r2SCAN+rVV10 predicts that ScTeSe in No. 63 has an incompressibility of 50 GPa.
DFT (r2SCAN) gives CdAsP in No. 33 an incompressibility of 55 GPa.
DFT-PBEsol gives Ta5Si3N in No. 193 an incompressibility of 241 GPa.
r2SCAN+rVV10 gives NaLi2ErI6 in No. 5 an incompressibility of 15 GPa.
r2SCAN+rVV10 gives half-Heusler FeTiTe an incompressibility of 162 GPa.
DFT (r2SCAN) gives Ho2HgPb3 in No. 65 an incompressibility of 61 GPa.
r2SCAN+rVV10 gives ordered AgTe0.5S0.5 in No. 36 an incompressibility of 50 GPa.
DFT (r2SCAN) predicts that CaPbTi2O6 in Amm2 has an incompressibility of 91 GPa.
r2SCAN+rVV10 predicts that CaSn2O3 in Pnma has an incompressibility of 32 GPa.
DFT (r2SCAN) predicts that BaSrAuSi3 in Fmmm has an incompressibility of 66 GPa.
DFT (r2SCAN) gives ScInF6 in No. 148 an incompressibility of 13 GPa.
r2SCAN+rVV10 predicts that ordered Mg0.5Cd0.5Te0.75Se0.25 in No. 8 has an incompressibility of 43 GPa.